ZrTi2N (space group Cmmm, no. 65), (110) surface plane, a half-occupied layer of Zr termination above Ti
functional: r2SCAN meta-GGA
isotropic surface stress f (tensile positive): 1.6 N/m

DyOs2 (space group P63/mmc), (0001) surface, ending in half a plane of Os over Dy
functional: r2SCAN meta-GGA
isotropic surface stress f (tensile positive): 0.3 N/m

Fe3Ir (space group Fm-3m, no. 225), (100) surface plane, a half-occupied layer of Fe termination above FeIr
functional: r2SCAN meta-GGA
isotropic surface stress f (tensile positive): 2.2 N/m

Bi2Ti2O7 (space group C2/m), (010) surface, ending in Bi over 2 O
functional: r2SCAN meta-GGA
isotropic surface stress f (tensile positive): 0.4 N/m

Ag2SiS3 (space group P2_1/c, no. 14), (100) surface plane, Ag termination above S
functional: r2SCAN meta-GGA
isotropic surface stress f (tensile positive): -0.8 N/m

La8Nb7O22 (space group Ccc2, no. 37), (100) surface plane, 4 O termination above 4 La
functional: r2SCAN meta-GGA
isotropic surface stress f (tensile positive): 3.8 N/m

Sc6GeTe5 (space group C2/m, no. 12), (10-1) surface plane, Sc termination above Sc4GeTe5
functional: r2SCAN meta-GGA
isotropic surface stress f (tensile positive): 1.8 N/m

rocksalt europium sulfide, (100) surface plane, EuS termination above EuS
functional: r²SCAN+rVV10
isotropic surface stress f (tensile positive): 0.6 N/m

BaSr2Ga4 (space group Immm, no. 71), (001) surface plane, Sr termination above Ga
functional: r2SCAN meta-GGA
isotropic surface stress f (tensile positive): 0.9 N/m

high-temperature V3O5 (space group C2/c), (10-1) surface, ending in half a plane of O over O and V
functional: r2SCAN meta-GGA
isotropic surface stress f (tensile positive): -0.5 N/m

SrRu2O8 (space group R-3, no. 148), (01-12) surface plane, O termination above O, Ru, O, O and Sr
functional: r2SCAN meta-GGA
isotropic surface stress f (tensile positive): -0.1 N/m

PrMnB4 (space group Pbam, no. 55), (110) surface plane, PrB termination above B
functional: r2SCAN meta-GGA
isotropic surface stress f (tensile positive): 2.4 N/m

ZrNi4Sn (space group F-43m), (110) surface, ending in half a plane of Ni over ZrNi2Sn
functional: r2SCAN meta-GGA
isotropic surface stress f (tensile positive): 2.2 N/m

BaPtCd2 (space group Cmcm), (100) surface, ending in BaPtCd2 over BaPtCd2
functional: r2SCAN meta-GGA
isotropic surface stress f (tensile positive): 0.8 N/m

Ni2MnGa (space group Fm-3m), (111) surface, ending in half a plane of Mn over Ni
functional: r2SCAN meta-GGA
isotropic surface stress f (tensile positive): 1.6 N/m

C11H10Cl2CuIN2S2 (space group P-1, no. 2), (100) surface plane, Cl termination above H
functional: r²SCAN+rVV10
isotropic surface stress f (tensile positive): -0.1 N/m

BaCuAs (space group P6_3/mmc, no. 194), (10-10) surface plane, a half-occupied layer of Ba termination above CuAs
functional: r²SCAN+rVV10
isotropic surface stress f (tensile positive): -0.6 N/m

Sc2CrC3 (space group Pbam, no. 55), (100) surface plane, Sc (out of ScC) termination above Cr, C, C (out of ScC), C, 2 Sc, C and ScC
functional: r2SCAN meta-GGA
isotropic surface stress f (tensile positive): 1.0 N/m

indium vanadate-V, (001) surface plane, O termination above O and InV
functional: r2SCAN meta-GGA
isotropic surface stress f (tensile positive): 1.7 N/m

Sc3SeS2 (space group Immm, no. 71), (010) surface plane, Sc3SeS2 termination above Sc3SeS2
functional: r2SCAN meta-GGA
isotropic surface stress f (tensile positive): 2.5 N/m

LaCuW2O8 (space group P-1, no. 2), (10-1) surface plane, O termination above O
functional: r2SCAN meta-GGA
isotropic surface stress f (tensile positive): 0.6 N/m

NbCo2B (space group P21/c), (010) surface, ending in 2 Co over NbB
functional: r2SCAN meta-GGA
isotropic surface stress f (tensile positive): 3.6 N/m

Ca4Ag3Bi (space group R-3m, no. 166), (01-18) surface plane, Ag termination above Ca
functional: r2SCAN meta-GGA
isotropic surface stress f (tensile positive): 0.6 N/m

SrRhTeO6 (space group P-31c, no. 163), (0001) surface plane, a half-occupied layer of Sr termination above 3 O
functional: r2SCAN meta-GGA
isotropic surface stress f (tensile positive): -1.0 N/m

CaNiSn2 (space group Cmcm), (010) surface, ending in Ca over 2 Sn
functional: r2SCAN meta-GGA
isotropic surface stress f (tensile positive): 0.6 N/m

Cu6SnWSe8 (space group F-43m), (110) surface, ending in half a plane of Cu4Se4 over Cu2SnWSe4
functional: r2SCAN meta-GGA
isotropic surface stress f (tensile positive): 0.0 N/m

ScZrAl2 (space group P4/mmm), (100) surface, ending in half a plane of Al over ScZr
functional: r2SCAN meta-GGA
isotropic surface stress f (tensile positive): 1.2 N/m

Y2IrO6 (space group P21/c), (10-2) surface, ending in O over O and Y
functional: r2SCAN meta-GGA
isotropic surface stress f (tensile positive): -0.3 N/m

TiCo2B4 (space group Immm, no. 71), (011) surface plane, a half-occupied layer of Ti termination above Co
functional: r2SCAN meta-GGA
isotropic surface stress f (tensile positive): 0.8 N/m

Ag2Mg2SeO6 (space group C2/m), (010) surface, ending in AgMg over 2 O
functional: r2SCAN meta-GGA
isotropic surface stress f (tensile positive): 1.3 N/m

CaVO3 (space group R-3c, no. 167), (01-18) surface plane, O termination above CaVO
functional: r2SCAN meta-GGA
isotropic surface stress f (tensile positive): -0.2 N/m

Sr3La2N4 (space group C2/m, no. 12), (31-2) surface plane, La termination above Sr3N4
functional: r2SCAN meta-GGA
isotropic surface stress f (tensile positive): 1.8 N/m